Simulation summary

rev-vdW-DF2//r2SCAN+rVV10 predicts that the reaction HF(g) → HF(surface, split or whole) on fluorinated (0001) surface of wurtzite ZnO (initial bridging F coverage 5.6 nm⁻²) at an adsorbed HF coverage of 5.5 nm⁻² (in-plane supercell area: 1.08 nm2) (remark: not checked against measurements; a rebuilt layer, which a real surface needn't reach; the polar slab has an unscreened field) has an average reaction energy from zero to this coverage of -1.36 eV and a mean ΔE_rxn from 3.7 nm⁻² up to this coverage of -1.49 eV.
RPBE//r2SCAN+rVV10 predicts that the reaction O(surface) + Cl2(g) → 2 Cl(surface) + 1/2 O2(g) on initially bare amorphous InGaZnO4 surface after substitution of 2 Cl for each of 6.0 O atoms per nm² (in-plane supercell area: 1.16 nm2) (remark: not checked against measurements; a rebuilt layer, which a real surface needn't reach; one patch of a glass that a learned potential made) has an average reaction energy from zero to this coverage of -0.96 eV.
RPBE//r2SCAN+rVV10 gives the reaction S(g) → S(surface) on clean Al(111) surface after uptake of 10.9 S atoms/nm² (in-plane supercell area: 0.83 nm2) (remark: r2SCAN+rVV10 missed its lab check; a rebuilt layer, which a real surface needn't reach) an average reaction energy from zero to this coverage of -4.40 eV.
rev-vdW-DF2//r2SCAN+rVV10 predicts that the reaction HF(g) → F(surface) + 1/2 H2(g) on initially clean NiAl(110) after adsorption of 1.1 F atoms per nm² (in-plane supercell area: 0.92 nm2) (remark: r2SCAN+rVV10 missed its lab check) has an average reaction energy from zero to this coverage of -0.97 eV.
rev-vdW-DF2//r2SCAN+rVV10 predicts that the reaction N(surface) + 3 HBr(g) → 3 Br(surface) + NH3(g) on AlN(10-10), bare before modification, with each of 4.3 N per nm² replaced by 3 Br (in-plane supercell area: 0.93 nm2) (remark: not checked against measurements; a rebuilt layer, which a real surface needn't reach) has an average reaction energy from zero to this coverage of -2.96 eV and a mean ΔE_rxn from 3.2 nm⁻² up to this coverage of -1.17 eV.
RPBE//r2SCAN+rVV10 gives the reaction Cl(g) → Cl(surface) on clean Ru(0001) surface after uptake of 1.3 Cl atoms/nm² (in-plane supercell area: 0.76 nm2) (remark: r2SCAN+rVV10 missed its lab check) an average reaction energy from zero to this coverage of -3.33 eV.
HSE06//r2SCAN+rVV10 predicts that the reaction O(surface) + H2S(g) → S(surface) + H2O(g) on monoclinic ZrO2 with 10.5 S-for-O substitutions per nm² on its originally clean (-111) facet (in-plane supercell area: 1.33 nm2) (remark: not checked against measurements; a rebuilt layer, which a real surface needn't reach) has an average reaction energy from zero to this coverage of 0.43 eV and a mean ΔE_rxn from 6.8 nm⁻² up to this coverage of 0.81 eV.
r2SCAN+rVV10 predicts that the reaction H(surface) + HCl(g) → Cl(surface) + H2(g) on Si(111), with one H on each top Si atom, after replacing 0.9 H per nm² by Cl (1.15 nm² cell) (remark: this method missed its lab check on metals) has an average reaction energy from zero to this coverage of -0.88 eV.
rev-vdW-DF2//r2SCAN+rVV10 gives the reaction HF(g) → HF(surface, split or whole) on F-containing amorphous Al2O3 (restructured, HF uptake of 7.2 molecules nm⁻²) (in-plane supercell area: 1.11 nm2) (remark: not checked against measurements; a rebuilt layer, which a real surface needn't reach; one patch of a glass that a learned potential made) an average reaction energy from zero to this coverage of -1.19 eV and a mean ΔE_rxn from 5.4 nm⁻² up to this coverage of -1.10 eV.
RPBE//r2SCAN+rVV10 predicts that the reaction Br(g) → Br(surface) on initially bare Pt(111), after adsorbing 7.5 Br per nm² (0.80 nm² cell) (remark: r2SCAN+rVV10 missed its lab check; a rebuilt layer, which a real surface needn't reach; r2SCAN+rVV10's magnetism here may be an artefact) has an average reaction energy from zero to this coverage of -1.86 eV.
RPBE//r2SCAN+rVV10 gives the reaction HBr(g) → HBr(surface, split or whole) on initially bare (100)-oriented MgO after a surface uptake of 5.7 × 10¹⁴ HBr/cm² (in-plane supercell area: 1.41 nm2) (remark: not checked against measurements; a rebuilt layer, which a real surface needn't reach) an average reaction energy from zero to this coverage of -0.72 eV and a mean ΔE_rxn from 2.8 nm⁻² up to this coverage of -0.62 eV.
RPBE//r2SCAN+rVV10 predicts that the reaction HBr(g) → HBr(surface, split or whole) on initially bare α-quartz SiO2(0001), closed by siloxane bridges, after adsorbing 3.5 HBr per nm² (1.44 nm² cell) (remark: not checked against measurements; a rebuilt layer, which a real surface needn't reach) has an average reaction energy from zero to this coverage of -0.43 eV and a mean ΔE_rxn from 2.8 nm⁻² up to this coverage of -0.50 eV.
r2SCAN+rVV10 gives the reaction N(surface) + 3/2 Cl2(g) → 3 Cl(surface) + 1/2 N2(g) on initially bare TiN(111), ending in Ti, after replacing 3.2 N per nm² by 3 Cl each (0.93 nm² cell) (remark: not checked against measurements; r2SCAN+rVV10's magnetism here may be an artefact) an average reaction energy from zero to this coverage of -7.75 eV.
RPBE//r2SCAN+rVV10 predicts that the reaction NH3(g) → N(surface) + 3/2 H2(g) on clean Cu(110) surface after uptake of 1.4 N atoms/nm² (in-plane supercell area: 0.72 nm2) (remark: r2SCAN+rVV10 missed its lab check) has an average reaction energy from zero to this coverage of 2.12 eV.
rev-vdW-DF2//r2SCAN+rVV10 gives the reaction HF(g) → HF(surface, split or whole) on β-Si3N4(0001) (6.0 NH2/nm², 6.0 NH/nm²) after uptake of 4.0 HF/nm² (in-plane supercell area: 1.50 nm2) (remark: not checked against measurements) an average reaction energy from zero to this coverage of -1.16 eV and a mean ΔE_rxn from 2.7 nm⁻² up to this coverage of -1.22 eV.
RPBE//r2SCAN+rVV10 predicts that the reaction HF(g) → F(surface) + 1/2 H2(g) on Ge(100) slab with F surface coverage of 15.6 atoms per square nanometre, built from the bare p(2×2) surface with buckled dimers (in-plane supercell area: 1.28 nm2) (remark: r2SCAN+rVV10 missed its lab check on metals; a rebuilt layer, which a real surface needn't reach) has an average reaction energy from zero to this coverage of -0.33 eV.
RPBE//r2SCAN+rVV10 gives the reaction 1/2 Cl2(g) → Cl(surface) on initially bare RuAl(110), after adsorbing 1.0 Cl per nm² (1.00 nm² cell) (remark: r2SCAN+rVV10 missed its lab check; r2SCAN+rVV10's magnetism here may be an artefact) an average reaction energy from zero to this coverage of -1.81 eV.
r2SCAN+rVV10 predicts that the reaction HBr(g) → HBr(surface, split or whole) on rearranged, initially bare monoclinic HfO2(001) surface at an adsorbed HBr coverage of 0.9 nm⁻² (in-plane supercell area: 1.05 nm2) (remark: not checked against measurements) has an average reaction energy from zero to this coverage of -2.96 eV.
r2SCAN+rVV10 predicts that the reaction HF(g) → HF(surface, split or whole) on hydroxylated bixbyite In2O3(111) (3.4 bridging OH/nm²) after adsorption of 2.3 HF/nm² (in-plane supercell area: 1.78 nm2) (remark: not checked against measurements; a rebuilt layer, which a real surface needn't reach) has an average reaction energy from zero to this coverage of -1.59 eV and a mean ΔE_rxn from 1.1 nm⁻² up to this coverage of -1.55 eV.
RPBE//r2SCAN+rVV10 predicts that the reaction HF(g) → HF(surface, split or whole) on initially bare (110)-oriented GaAs after a surface uptake of 2.2 × 10¹⁴ HF/cm² (in-plane supercell area: 1.35 nm2) (remark: r2SCAN+rVV10 missed its lab check on metals) has an average reaction energy from zero to this coverage of -0.57 eV and a mean ΔE_rxn from 0.7 nm⁻² up to this coverage of -0.61 eV.
rev-vdW-DF2//r2SCAN+rVV10 gives the reaction HF(g) → HF(surface, split or whole) on hydroxylated anatase TiO2(001), with 4.7 terminal OH per nm², after adsorbing 3.1 HF per nm² (1.28 nm² cell) (remark: not checked against measurements) an average reaction energy from zero to this coverage of -1.14 eV and a mean ΔE_rxn from 1.6 nm⁻² up to this coverage of -1.21 eV.
rev-vdW-DF2//r2SCAN+rVV10 predicts that the reaction 1/2 Cl2(g) → Cl(surface) on initially bare Mo(110), after adsorbing 3.6 Cl per nm² (0.84 nm² cell) (remark: r2SCAN+rVV10 missed its lab check) has an average reaction energy from zero to this coverage of -3.03 eV and a mean ΔE_rxn from 1.2 nm⁻² up to this coverage of -3.04 eV.
r2SCAN+rVV10 predicts that the reaction F(g) → F(surface) on initially bare GaN(10-10), after adsorbing 12.2 F per nm² (0.99 nm² cell) (remark: not checked against measurements; a rebuilt layer, which a real surface needn't reach) has an average reaction energy from zero to this coverage of -4.13 eV.
r2SCAN+rVV10 gives the reaction 1/2 Br2(g) → Br(surface) on initially bare Si0.5Ge0.5(100), with buckled dimers (p(2×2)), after adsorbing 1.6 Br per nm² (in-plane supercell area: 1.23 nm2) (remark: this method missed its lab check on metals; one random arrangement of the alloy) an average reaction energy from zero to this coverage of -2.21 eV.
r2SCAN+rVV10 gives the reaction HF(g) → HF(surface, split or whole) on bixbyite-type Y2O3(111) with 4.6 HF per nm² adsorbed on the clean surface (in-plane supercell area: 1.94 nm2) (remark: not checked against measurements; a rebuilt layer, which a real surface needn't reach) an average reaction energy from zero to this coverage of -2.58 eV and a mean ΔE_rxn from 3.1 nm⁻² up to this coverage of -2.39 eV.
r2SCAN+rVV10 predicts that the reaction HI(g) → I(surface) + 1/2 H2(g) on initially bare NiSi(010), in the setting Pnma, whose b is the shortest axis, after adsorbing 10.6 I per nm² (1.13 nm² cell) (remark: not checked against measurements; a rebuilt layer, which a real surface needn't reach; the starting surface has a lower form) has an average reaction energy from zero to this coverage of -1.09 eV.